Calculated properties

| Crystal | Symmetry | System | Method | Remark | Result |
|---|---|---|---|---|---|
| pristine Ru(0001) | - | reaction Ta(NMe2)5 → C10H29N5Ta* + H* (by C-H scission; Ta(NMe2)5 = pentakis(dimethylamido)tantalum) at a full inhibitor layer of aniline (bound by aniline → C6H6N* + ½ H2; 1.9 per nm²), in-plane cell area 1.57 nm², pressure of the gas 10 Pa | transition-state theory on r²SCAN+rVV10 | not checked against measurements; a product has no bond to the surface, and might desorb; with estimated vibrations | log10 of the reverse rate constant in s⁻¹ (250 °C) 11.9 |
| a-SiO2 with 4.1 surface OH sites per nm² | - | band of the bend of OH bonded to Si (mixed with the Si-O stretch of OH bonded to Si; motion of the slab's own bonds; the 2nd highest in wavenumber of 3 such; one mode per cell) at the reacting site before the step O-H* + SiMe3Cl → O-SiMe3* + HCl, cell area 1.5 nm² | rev-vdW-DF2 | not checked against measurements; one small patch, and a learned potential made the glass | infrared intensity (per cell, field normal to the surface) 8.4 km/mol |
| slab model of the tetragonal HfO2 (101) surface (P42/nmc, free-standing, 5 cation layers) | - | indices referred to a 3.6 × 3.6 × 5.2 Å cell, 1 × (2 N substituting for 3 O) per 45 Å² surface cell on each side | r²SCAN+rVV10 | not checked against measurements; it may have no barrier to the lower form; only metastable | mean cation Bader charge in cation layer 1 (counted from the surface, mean of both faces) 2.58 e; mean cation Bader charge in cation layer 2 (counted from the surface, mean of both faces) 2.63 e; mean cation Bader charge in cation layer 3 (counted from the surface, mean of both faces) 2.68 e |
| low-density a-InGaZnO4 (ρ = 5.24 g/cm³) | - | O atom (neighbours Ga at 1.81 Å (which has 4 O), Ga at 1.89 Å (4 O), In at 2.18 Å (6 O); 2.69 Å from the defect) at an O vacancy (charge +1; the missing O was bonded to 2 Ga and 1 Zn; nearest metals Ga at 1.8 Å, Ga at 1.8 Å, Zn at 2.2 Å, Ga at 3.2 Å and In at 3.4 Å) | HSE06 on r²SCAN geometries | a learned potential made the glass; this form is never the stable one in HSE06 | net s spin on the atom (in its PAW sphere) 0.006 electrons; net p spin on the atom (in its PAW sphere) 0.057 electrons |
| amorphous oxide of In and Ga in the atomic ratio 3:1 | - | In atom (bonded to 5 O and 1 H; to 6 O without the defect; 2.23 Å from the defect) at an O vacancy holding one H (charge +1; as H on metal; the missing O was bonded to 3 In and 1 Ga; nearest metals In at 2.0 Å, In at 2.2 Å, In at 2.3 Å, Ga at 2.9 Å and In at 3.7 Å) | DFT (r2SCAN) | not checked against measurements; a learned potential made the glass; without the cell's charged background, about 0.2 eV higher per unit of positive charge; with the core hole its sign may differ | initial-state In 1s binding-energy shift (relative to its element's mean in the defect-free film) 0.42 eV; initial-state In 1s binding-energy shift (relative to the same atom without the defect) 0.15 eV |
| cubic W | Im-3m | Cr_W at the 1/2⟨111⟩ edge dislocation, b = 1/2⟨111⟩, line direction ⟨112⟩, slip plane (110), defect spacing of 7.7 Å along the line | DFT-PBEsol | the same calculation in r2SCAN missed its lab check | binding energy to the dislocation (positive if they attract) 0.94 eV |
| bare Mo(110) | - | MoOF4 adsorbed on a full inhibitor layer of butanethiol (bound by BuSH → C4H9S* + ½ H2; 5.9 per nm²), 1.54 nm² cell | r²SCAN+rVV10 | not checked against measurements; it binds more strongly between the inhibitors; the adsorbed precursor is ionized, so this holds only at about one per cell | molecular adsorption energy (negative if bound) -1.28 eV |
| diamond cubic Si | Fd-3m | vanadium interstitial, charge +2, spin 3/2, about Td symmetry, nucleus: Si with 4 Si at 2.35 to 2.36 Å, 6.09 Å from the atom with the most spin, mean of 24 alike | PBEsol on HSE06 geometries | - | net spin on the atom (in its Voronoi cell) 0.006 electrons |
| a Si dangling bond (backed by two Si and one O) near the interface of HfO2 on Si(001) | - | 0.6 Å into the Si from interface 2, the lower (001) face of Si against HfO2, total charge 0, reaction: Si• + H2 → Si-H + H | LC-ωPBE | one path at one site in one model; the released atom ends up bonded, not free; the same calculation in HSE06 missed its lab check | forward barrier 0.72 eV; reverse barrier 0.63 eV; reaction energy (final less initial state) 0.09 eV |
| Ag at the Σ11 (332)[1-10] symmetric tilt grain boundary in fcc Cu | - | substituting for Cu, 0.83 solute atoms per nm² | r²SCAN + Landauer transport | this method missed its lab check on pure metals' clean boundaries; may not be converged | specific resistance added to the clean boundary's 0.003 fΩ m²; specific resistance 0.185 fΩ m²; mean electron reflection probability 17.2 %; Landauer conductance per area 0.9289 ×10¹⁵ S/m² |
| amorphous Si3N4 with 4.3 F and 4.3 NH per nm² | - | band of the Si-F stretch of F bonded to Si (the lower in wavenumber of 2 such; 4 modes per cell), cell area 1.2 nm² | r²SCAN+rVV10 | one small patch, and a learned potential made the glass | mean length of the stretching bonds 1.597 Å; Cartesian force constant between the bond's two atoms (along the bond) 28.3 eV/Å² |